{"formula": "near-interfacial regular Si-O bond in model 2 of the amorphous SiO2/InGaZnO4 stack, both layers being amorphous", "case": "2.1 Å into the amorphous SiO2 from interface 1, total charge 0, reaction: Si-O + HCl → Si-Cl + H-O", "xc": "r2SCAN + transition-state theory with a kT/h prefactor", "remark": "one path at one site in one model; may include a change elsewhere in the stack; not checked against measurements", "log10 k_f (k_f in s⁻¹, ZPE-corrected) at 125 °C": -7.2, "log10 k_f (k_f in s⁻¹, ZPE-corrected) at 400 °C": 1.3, "log10 of the ZPE-corrected reverse rate constant in s⁻¹ at 125 °C": 9.8, "log10 of the ZPE-corrected reverse rate constant in s⁻¹ at 400 °C": 11.3}
{"formula": "amorphous SiO2 with 4.1 OH per nm²", "case": "reaction O-H* + O-Zr(NMe2)3* → (O)2Zr(NMe2)2* + HNMe2 (later ligand exchange; following O-H* + Zr(NMe2)4 → O-Zr(NMe2)3* + HNMe2; the grafted Zr is bonded to one O of the surface), 1.45 nm² cell", "xc": "HSE06-D3(BJ)//r2SCAN+rVV10", "remark": "r2SCAN+rVV10 missed its lab check on barriers; may be largely strain; one patch of a glass that a learned potential made; other bonds change too", "backward barrier from the adsorbed products [eV]": 1.82, "effective energy barrier including the desorption step (largest climb from any state to any later state) [eV]": 0.78}
{"formula": "tellurium-doped 4H-SiC (P6_3mc) with [Te_Si] = 7.6×10²⁰ cm⁻³ (1.56% of that sublattice)", "case": "periodic array of neutral dopants, site beside 4 C (hexagonal), at the undoped r2SCAN lattice, site symmetry 3m", "xc": "r2SCAN", "remark": "not checked against measurements; another form is close in energy, and other methods may prefer it", "average bond length around Te [angstrom]": 2.135, "minimum nearest-neighbour distance of Te [angstrom]": 2.088, "maximum nearest-neighbor (NN) distance d_max of Te [angstrom]": 2.276, "off-centre displacement of tellurium [angstrom]": 0.36, "mean bond distance between the atom to be replaced and its first neighbours in the perfect host crystal [angstrom]": 1.888, "mean Δa/a_0 (free cell) [%]": 0.282}
{"formula": "free-standing porous h-BN monolayer (one six-atom ring missing, 6 edge atoms capped with one H each) interacting with a single HF molecule", "case": "saddle-point configuration for penetration", "xc": "HSE06-D3(BJ) on r2SCAN+rVV10 geometries", "theoretical band gap at Γ for a periodic sheet of 72 atoms [eV]": 5.38}
{"formula": "decomposition of adsorbed COOH to adsorbed CO and adsorbed OH on Co/Si-terminated CoSi2(110)", "xc": "rev-vdW-DF2", "remark": "not checked against measurements", "reaction energy for separately adsorbed reactants and products [eV]": -1.11}
{"formula": "hydrogen-terminated silicon (100)-(2×1) with singly capped dimer atoms and 0.8 × 10¹⁴ cm⁻² of chlorine in place of hydrogen", "case": "recoil ejection of Cl from the surface, Cl knocked outward at 0° to the surface normal, no atom higher, 1 Cl-Si bond to the substrate, 1.18 nm² supercell at 0 K", "xc": "PBEsol on r2SCAN geometries", "remark": "the same calculation in r2SCAN missed its lab check on differences between elements' cohesive energies", "energy to remove a neutral Cl atom to infinity without relaxation [eV]": 4.41}
{"formula": "RhSi", "sg": "Pnma", "case": "hydrogen trapped by the rhodium vacancy", "xc": "r2SCAN", "remark": "not checked against measurements", "log10 of the vacancy concentration per host atom required to trap 50% of the H at 100 °C": -7.0, "log10 of the vacancy concentration per host atom required to trap 50% of the H at 400 °C": -3.9, "log10 of the vacancy concentration per host atom required to trap 50% of the H at 800 °C": -2.4}
{"formula": "gaseous Co(CO)(NO)(CNMe)", "case": "name: carbonyl(methyl isocyanide)(nitrosyl)cobalt", "xc": "r2SCAN-D4//ωB97X-D3(BJ)", "remark": "not checked against measurements", "adiabatic ionization energy (AIE) [eV]": 7.02, "vertical first electron affinity [eV]": 0.85}
{"formula": "polar Pca2₁ phase of ZrO2 with 6.25 cat.% Lu and compensating vacancies on 1.56% of O sites", "case": "(111) epitaxial film, 0% biaxial strain, alloy modeled by one Zr30Lu2O63 SQS", "xc": "r2SCAN+rVV10", "mean q_B(Lu) [e]": 2.21, "mean q_B(Zr) [e]": 2.69, "mean q_B(O) [e]": -1.35}
{"formula": "Hf0.5Zr0.5O2 with the monoclinic P21/c structure and 6.25% cationic substitution by Ge", "case": "σ = 0, single SQS configuration, Hf15Zr15Ge2O64", "xc": "r2SCAN", "average low-frequency dielectric constant at constant strain": 19.1, "smallest eigenvalue of the static ε_r tensor at zero strain change": 16.2, "middle eigenvalue of the static dielectric tensor at fixed strain": 19.6, "highest principal component of the static clamped-strain permittivity": 21.5}
{"formula": "wurtzite GaN with Sc on 66.7% of the cation sites", "case": "stress-free, one quasi-random Sc32Ga16N48 cell, lowest unconstrained path found for polarization reversal in 48 formula units", "xc": "r2SCAN+rVV10", "remark": "not checked against measurements", "ferroelectric switching barrier [meV per formula unit]": 6.3}
{"formula": "hydroxylated rutile SnO2(110) at terminal and bridging OH coverages of 4.7 and 4.7 per nm²", "case": "reaction O-H* + Sn(NMe2)4 → O-Sn(NMe2)3* + HNMe2 (first ligand exchange), 1.29 nm² surface cell", "xc": "RPBE//r2SCAN+rVV10", "remark": "not checked against measurements; other bonds change too; sensitive to the slab's thickness", "net reaction energy including product desorption, from separated reactants to separated products [eV]": 0.03, "reaction energy from separated reactants to adsorbed products, before desorption [eV]": 0.26, "E_des (product) [eV]": -0.23}